Calculated properties

* AuF3 (space group R-3c): r2SCAN mean phonon frequency (Au) 151 cm-1, mean phonon frequency (F) 230 cm-1
* CaPd(BO₃)₂ (space group R3̄): r2SCAN mean phonon frequency (Ca) 214 cm-1, mean phonon frequency (Pd) 271 cm-1, mean phonon frequency (B) 879 cm-1, mean phonon frequency (O) 522 cm-1
* MgZnSeS (space group P3m1): r2SCAN mean phonon frequency (Mg) 256 cm-1, mean phonon frequency (Zn) 144 cm-1, mean phonon frequency (Se) 152 cm-1, mean phonon frequency (S) 248 cm-1
* (HNO₃)(XeF₂) (space group Pnma): r2SCAN+rVV10 mean phonon frequency (Xe) 109 cm-1, mean phonon frequency (N) 924 cm-1, mean phonon frequency (H) 1722 cm-1, mean phonon frequency (O) 475 cm-1, mean phonon frequency (F) 258 cm-1
* ZnNi₂F₆ (space group P4₂/mnm): r2SCAN+U mean phonon frequency (Zn) 193 cm-1, mean phonon frequency (Ni) 236 cm-1, mean phonon frequency (F) 309 cm-1
* Rb2Te2 (space group P-62m): r2SCAN+rVV10 mean phonon frequency (Rb) 70 cm-1, mean phonon frequency (Te) 74 cm-1
* LaInS3 (space group P21/m): r2SCAN+rVV10 mean phonon frequency (La) 98 cm-1, mean phonon frequency (In) 126 cm-1, mean phonon frequency (S) 219 cm-1
* CoAuS₂ (space group P6₃/mmc): r2SCAN mean phonon frequency (Co) 273 cm-1, mean phonon frequency (Au) 77 cm-1, mean phonon frequency (S) 337 cm-1